DFT results

AmSb (space group R-3m), point defect Pb_Sb, substitution level 1/14
functional: DFT-LDA
substitution energy: 1.4 eV

RhSbSe4, point defect P_Se (next to 1 Rh and 2 Sb) in a sheet, substitution level 1/24
functional: DFT (r2SCAN)
substitution energy: 1.5 eV

Rh4CuZnGa2 (space group P4/mmm), point defect Ag_Cu, substitution level 1/4
functional: hybrid DFT (HSE06)
substitution energy: 1.1 eV

BaCu3O4 (space group Cmmm), point defect Rb_Ba, substitution level 1/4
functional: MACE-MPA-0+D3(BJ) (machine-learned potential)
substitution energy: 2.9 eV

V2TiMoO8 (space group Cmm2), F substituting for O (site 3 of 4), 1 in 16
functional: DFT (PBEsol)
substitution energy: -0.5 eV

ZrSi2 (space group C2/c), point defect W_Zr, substitution level 1/10
functional: DFT (r2SCAN)
substitution energy: 2.9 eV

TiPdPb (space group F-43m), point defect Ga_Pb, substitution level 1/8
functional: r2SCAN+rVV10
substitution energy: -0.2 eV

InAl3B4As8 (space group Cm), S substituting for As (site 6 of 8), 1 in 24
functional: DFT (PBEsol)
remark: doubtful: it relaxed to a cell whose proportions differ from the given one's by over 8%
substitution energy: 0.8 eV

Cu3NbS3Se (space group R3m), point defect P_Se, substitution level 1/4
functional: PET-OMAD-S (machine-learned potential)
substitution energy: 1.2 eV

RhPd3Te6 (space group R3), point defect Se_Te (site 2 of 2), substitution level 1/18
functional: MS-PBEl
remark: doubtful: it includes the strain energy of another functional's geometry
substitution energy: 0.3 eV

HfNb3C4 (space group Cmmm), point defect Ta_Nb (site 1 of 2), substitution level 1/12
functional: DFT (r2SCAN)
substitution energy: -0.2 eV

ordered Si0.5Ge0.25Sn0.25 (space group P-3m1), point defect As_Ge, substitution level 1/8
functional: vdW-DF3-opt1
remark: doubtful: it includes the strain energy of another functional's geometry
substitution energy: 0.5 eV

Nb4ZnSi (space group P4/mcc), Ge substituting for Si, 1 in 4
functional: hybrid DFT (HSE06)
substitution energy: 0.6 eV

ordered In0.25Al0.75As0.5Sb0.5 (space group P3m1), point defect Sn_As (next to 4 Al), substitution level 1/8
functional: GAM
substitution energy: 1.3 eV

MgZrRh (space group Pnma), point defect Pd_Rh, substitution level 1/8
functional: BEEF-vdW
remark: doubtful: it includes the strain energy of another functional's geometry
substitution energy: 0.2 eV

Cu2HgSnTe4 (space group I-42m), Ge substituting for Sn, 1 in 4
functional: hybrid DFT (HSE06)
remark: doubtful: it includes the strain energy of another functional's geometry
substitution energy: 0.4 eV

WSTe (space group F-43m), point defect As_S, substitution level 1/16
functional: DFT-LDA
remark: doubtful: it includes the strain energy of another functional's geometry
substitution energy: 1.8 eV

B2 VRu, point defect Lu_V, substitution level 1/16
functional: DFT (r2SCAN)
substitution energy: 0.0 eV

NiBi2 (space group Pa-3), point defect As_Bi, substitution level 1/16
functional: DFT (r2SCAN)
substitution energy: -0.2 eV

Ba2Ag2SeTeF2 (space group P4mm), point defect Bi_Se, substitution level 1/4
functional: r2SCAN+D4
remark: doubtful: it includes the strain energy of another functional's geometry
substitution energy: 2.5 eV

ordered Cd0.875Hg0.125S0.875Se0.125 (space group Cm), point defect Ga_Cd (site 4 of 5), substitution level 1/14
functional: PET-OMAD-S (machine-learned potential)
substitution energy: 0.2 eV

CoPtNi2Al4 (space group P4mm), Ir substituting for Co, 1 in 4
functional: AM05
remark: doubtful: it includes the strain energy of another functional's geometry
substitution energy: -0.6 eV

stannite-type Cu2ZnSnSe4, point defect Sb_Se, substitution level 1/16
functional: PET-OMat-S (machine-learned potential)
substitution energy: 1.3 eV

CaAgAl6 (space group P4/mmm), Ge substituting for Al (4-fold site), 1 in 24
functional: hybrid DFT (HSE06)
substitution energy: 0.4 eV

Ti2NbSn (space group P42/mmc), point defect Hf_Nb, substitution level 1/8
functional: SOGGA11
remark: doubtful: it includes the strain energy of another functional's geometry
substitution energy: 0.0 eV

Ti5Si3 (space group P63/mcm), point defect Fe_Ti (15-fold site), substitution level 1/20
functional: hybrid DFT (HSE06)
remark: doubtful: it includes the strain energy of another functional's geometry
substitution energy: 1.8 eV

Ta2CS2, point defect Nb_Ta in a sheet, substitution level 1/14
functional: rev-vdW-DF2
remark: doubtful: it includes the strain energy of another functional's geometry
substitution energy: 0.2 eV

lithium niobite (LiNbO2), point defect Ga_Nb, substitution level 1/8
functional: DFT-LDA
substitution energy: 5.0 eV

LiLaC2N4 (space group P21/m), Na substituting for Li, 1 in 4
functional: hybrid DFT (HSE06)
remark: doubtful: it includes the strain energy of another functional's geometry
substitution energy: 0.8 eV

kesterite-type Cu2ZnSnS4, point defect Sc_Zn, substitution level 1/4
functional: TPSS
remark: doubtful: it includes the strain energy of another functional's geometry
substitution energy: -1.7 eV

WAl12 (space group Im-3), point defect Si_Al, substitution level 1/24
functional: PET-OMAD-S (machine-learned potential)
substitution energy: 0.1 eV

LiNbO3-type ZnTiO3, point defect W_Ti, substitution level 1/8
functional: r2SCAN-L
remark: doubtful: it includes the strain energy of another functional's geometry
substitution energy: 4.5 eV